We ran r2SCAN on r2SCAN+rVV10 geometries on the reaction P-O + CH3OH → P-OCH3 + H-O of one molecule with one P-O bond in P-doped amorphous SiO2 (PSG) with eight Si atoms for every P atom (simulation cell Si<sub>32</sub>P<sub>4</sub>O<sub>74</sub>) (at one 1.59 Å bond between the attacked P (bonded to 4 O) and the leaving O (bonded to 1 P and 1 Si, bond angle 136°), selected for its low transition state) (remark: not checked against measurements; the glass is a bond-switching model) and found that its energy of the molecule beside the bond before it reacts (relative to the free gas and the empty glass) is -0.16 eV.

We ran ωB97X-D3(BJ) on the product complex of the gas-phase abstraction SiH(N(CH3)2)3 + F → SiH(N(CH2)(CH3))(N(CH3)2)2 + HF (in the doublet electronic state) and found that its entropy at 298 K and 1 bar relative to the separated reactants is -106.7 J/(mol K), its total Hirshfeld charge on the first reactant's atoms is 0.26 e and its net spin population on the first reactant's atoms is 0.94.

When Ag<sub>Zn</sub> in zinc blende ZnS is calculated with hybrid DFT (HSE06), the distance from the Ag atom to its nearest neighbour, S (charge +1) is 2.42 Å, the displacement of the Ag atom from the lattice site (charge +1) is 0.04 Å, the distance from the Ag atom to its nearest neighbour, S (charge 0) is 2.44 Å, the displacement of the Ag atom from the lattice site (charge 0) is 0.02 Å, the distance from the Ag atom to its nearest neighbour, S (charge -1) is 2.44 Å and the displacement of the Ag atom from the lattice site (charge -1) is 0.07 Å.

We ran r2SCAN ΔSCF on r2SCAN+rVV10 geometries on a C atom (bonded to 2 H and 2 C; one of 2 alike) of intact adsorbed (1,3-cyclohexadiene)(methylcyclopentadienyl)iridium on clean Cu(111) surface (coverage 0.67 × 10¹⁴ cm⁻²) (remark: not checked against measurements; partly dissociated, with a bond stretched by over 18%) and found that its initial-state part of the C 1s shift (relative to C bonded to 2 H and 2 C in gaseous Ir(MeCp)(chd), after adding the adsorbate-free surface's work function) is 1.72 eV.

We ran r2SCAN+rVV10 on a polar tetragonal (P4mm) BaTiO<sub>3</sub>(001) slab between the (001) faces of two short-circuited platinum electrodes (monodomain ferroelectric of 17 cation planes with BaO terminations, biaxially strained by -3%, fcc platinum epitaxially strained to it, atomically sharp interfaces) (remark: not checked against measurements) and found that its lower principal strain of the electrode to fit the film (positive if tensile) is -2.3 % and its higher principal strain of the electrode to fit the film (positive if tensile) is -2.3 %.

When an O atom (neighbours In at 2.07 Å (which has 4 O), In at 2.14 Å (5 O), In at 2.17 Å (5 O); 2.42 Å from the defect) at an O vacancy (charge 0; the missing O was bonded to 4 In; nearest metals In at 1.8 Å, In at 2.0 Å, In at 2.4 Å, In at 2.7 Å and In at 3.9 Å) in amorphous In-Ga-Zn-O (In:Ga:Zn = 10:1:1) (smeared by 1 eV, energy axis anchored to the peak position measured for ZnO) is calculated with r2SCAN with half a core hole (remark: not checked against measurements; a learned potential made the glass), the peak cross-section of the O K-edge absorption (1st of 3 peaks) is 0.98 Mb, the peak cross-section of the O K-edge absorption (2nd of 3 peaks) is 0.70 Mb and the peak cross-section of the O K-edge absorption (3rd of 3 peaks) is 0.80 Mb.

We ran G0W0@ωB97X-D3(BJ)//ωB97X-D3(BJ) on gaseous 1,3,5-C6H3F3 (name: 1,3,5-trifluorobenzene) and found that its binding energy of occupied level 1 (counted from the highest, with levels of like energy grouped) is 9.8 eV, its binding energy of occupied level 2 (counted from the highest, with levels of like energy grouped) is 12.9 eV, its binding energy of occupied level 3 (counted from the highest, with levels of like energy grouped) is 13.9 eV, its binding energy of occupied level 4 (counted from the highest, with levels of like energy grouped) is 14.2 eV, its binding energy of occupied level 5 (counted from the highest, with levels of like energy grouped) is 15.9 eV and its binding energy of occupied level 6 (counted from the highest, with levels of like energy grouped) is 16.7 eV.

We ran PBEsol on r2SCAN+rVV10 geometries on Si-alloyed SrZrO<sub>3</sub> perovskite with 1 Si on the Zr sublattice per 8 formula units (fully relaxed, R-3, pseudocubic setting, a ≤ b ≤ c) (remark: not checked against measurements) and found that its mean Born effective charge of Sr along a is 2.53 e, its mean Born effective charge of Sr along b is 2.53 e, its mean Born effective charge of Sr along c is 2.53 e, its mean Born effective charge of Zr along a is 5.86 e, its mean Born effective charge of Zr along b is 5.86 e and its mean Born effective charge of Zr along c is 5.86 e.

We ran RPBE//rev-vdW-DF2 on the decomposition of adsorbed MoO<sub>2</sub>Cl<sub>2</sub> to adsorbed MoO<sub>2</sub>Cl and adsorbed Cl on silicon-terminated Mo<sub>3</sub>Si(110) with 8.9 preadsorbed silicon atoms per square nanometer (A = 1.35 nm²) (remark: no saddle, as the path falls straight to the products) and found that its energy of the proposed path's top relative to the gas-phase reactant is -0.87 eV.

When gaseous BMe2(Me-amd) (name: (N,N'-dimethylacetamidinato)dimethylborane) is calculated with ωB97M-V//ωB97X-D3(BJ) (remark: not checked against measurements; the ion is at best metastable; a dipole-bound anion wouldn't show in this basis), the adiabatic electron affinity is -0.72 eV.

We ran r2SCAN+rVV10 on the reaction GeCl4(g) → GeCl3* + Cl* (dissociative adsorption) at the two atoms of one dimer (bare Ge and bare Ge) on otherwise Cl-terminated Ge(001)-(2×1) (surface supercell of 2.56 nm²) and found that its Ge-Ge distance at the transition state (a bond that the reaction forms) is 3.21 Å, its Cl-Ge distance at the transition state (a bond that the reaction forms) is 2.36 Å, its Ge-Cl distance at the transition state (a bond that the reaction breaks) is 2.38 Å and its lower bound on the transition state's imaginary frequency is 93 cm-1.

We ran HSE06 (relaxed in HSE06) on interstitial F in non-crystalline Ga-Zn oxide of metal ratio Ga:Zn = 1:2 (site-averaged, E<sub>F</sub> at the CBM, relative to ½F<sub>2</sub>) (remark: a learned potential made the glass; not checked against measurements) and found that its formation energy (charge -1) is -3.59 eV.